Simulation summary

crystal & symmetry & functional & result \\
\hline
Bi$_2$Rb$_8$Se & No. 71 & r2SCAN + SOC & magnitude of the valence-band spin splitting 0.00 meV; k-linear spin-splitting coefficient of the valence band 0.00 eV Å; energy separation of the spin-split conduction bands 0.00 meV; spin-splitting coefficient α for conduction electrons 0.00 eV Å \\
GaCsI$_4$ & No. 82 & r2SCAN + SOC & magnitude of the valence-band spin splitting 0.00 meV; k-linear spin-splitting coefficient of the valence band 0.06 eV Å; energy separation of the spin-split conduction bands 0.00 meV \\
Hf$_2$N$_2$S & No. 164 & r2SCAN + SOC & magnitude of the valence-band spin splitting 0.00 meV; k-linear spin-splitting coefficient of the valence band 0.00 eV Å; energy separation of the spin-split conduction bands 0.00 meV; spin-splitting coefficient α for conduction electrons 0.00 eV Å \\
Al$_2$CaSiO$_6$ & No. 13 & r2SCAN + SOC & magnitude of the valence-band spin splitting 0.00 meV; k-linear spin-splitting coefficient of the valence band 0.00 eV Å; energy separation of the spin-split conduction bands 0.00 meV; spin-splitting coefficient α for conduction electrons 0.00 eV Å \\
C$_{12}$H$_{24}$CdCl$_6$N$_4$O$_2$ & No. 2 & r2SCAN + SOC & magnitude of the valence-band spin splitting 0.00 meV; k-linear spin-splitting coefficient of the valence band 0.00 eV Å; energy separation of the spin-split conduction bands 0.00 meV; spin-splitting coefficient α for conduction electrons 0.00 eV Å \\
LiSrBi & Pnma & r2SCAN + SOC & magnitude of the valence-band spin splitting 0.00 meV; k-linear spin-splitting coefficient of the valence band 0.00 eV Å; energy separation of the spin-split conduction bands 0.00 meV; spin-splitting coefficient α for conduction electrons 0.00 eV Å \\
SnGeCl$_4$ & No. 12 & r2SCAN + SOC & magnitude of the valence-band spin splitting 0.00 meV; k-linear spin-splitting coefficient of the valence band 0.00 eV Å; energy separation of the spin-split conduction bands 0.00 meV; spin-splitting coefficient α for conduction electrons 0.00 eV Å \\
Ba3CaPa2N6 & C2/m & r2SCAN + SOC & magnitude of the valence-band spin splitting 0.00 meV; k-linear spin-splitting coefficient of the valence band 0.00 eV Å; energy separation of the spin-split conduction bands 0.00 meV; spin-splitting coefficient α for conduction electrons 0.00 eV Å \\
RbAuH & Cmmm & r2SCAN + SOC & magnitude of the valence-band spin splitting 0.00 meV; k-linear spin-splitting coefficient of the valence band 0.00 eV Å; energy separation of the spin-split conduction bands 0.00 meV; spin-splitting coefficient α for conduction electrons 0.00 eV Å \\
C$_{17}$H$_{13}$N$_3$O & No. 2 & r2SCAN + SOC & magnitude of the valence-band spin splitting 0.00 meV; k-linear spin-splitting coefficient of the valence band 0.00 eV Å; energy separation of the spin-split conduction bands 0.00 meV; spin-splitting coefficient α for conduction electrons 0.00 eV Å \\
C$_5$H$_6$ClN$_3$ & No. 14 & r2SCAN + SOC & magnitude of the valence-band spin splitting 0.00 meV; k-linear spin-splitting coefficient of the valence band 0.00 eV Å; energy separation of the spin-split conduction bands 0.00 meV; spin-splitting coefficient α for conduction electrons 0.00 eV Å \\
Si$_5$O$_{25}$P$_6$ & No. 148 & r2SCAN + SOC & magnitude of the valence-band spin splitting 0.00 meV; k-linear spin-splitting coefficient of the valence band 0.00 eV Å; energy separation of the spin-split conduction bands 0.00 meV; spin-splitting coefficient α for conduction electrons 0.00 eV Å \\